DFT results

gaseous CrH2⁻, sextet, anion of: chromium dihydride by ωB97X-D3(BJ) -> Cr-H distance (center to ligand) 1.820 Å, H-Cr-H angle 180 degrees